First-principles data

With GGA-PBE, we obtain for D022 VAl3 (I4/mmm) a mean magnitude of the group velocity on the Fermi surface of 2.118 10⁵ m/s.